Calculated properties

We ran rVV10 on Zr2SnS3Se3 in P3m1 and found that its c33 is 40.40 GPa, its c44 is 10.53 GPa and its Poisson's ratio (Voigt–Reuss–Hill average) is 0.250.

When Ti4Al3 in P6/mmm is calculated with hybrid DFT (HSE06), the lowest ω_opt(Γ) (< 0 if imaginary) is 154.9 1/cm.

We ran DFT (r2SCAN) on tetragonal RhCa2 in I4/mcm, #140 and found that its formation energy per atom is -0.3 eV atom⁻¹.

When cubic InAuMg in F-43m, #216 is calculated with DFT (r2SCAN), the density is 8.323 g/cm3, the average nearest-neighbor distance ⟨d_NN⟩ is 2.792 Å, the unit-cell edge length a is 6.449 Å and the Au-site bond length averaged over the 8 nearest neighbours is 2.792 Å.

We ran DFT (PBEsol) on tetragonal AuV8 in I4/mmm, #139 and found that its compression modulus is 202 GPa.

When HfZr2VN4 in Pmmm is calculated with BEEF-vdW, the net magnetic moment μ is 0.0 μB per atom.

We ran PET-OMat-S+D3(BJ) (machine-learned potential) on Te4As3PI4 in P3m1 (+2.4% uniaxial strain along [1-100]) and found that its cell volume per atom is 32 A^3/atom.

When cubic RbCsTe in F-43m, #216 is calculated with DFT (LDA), the average electron effective mass is 0.29 m_0.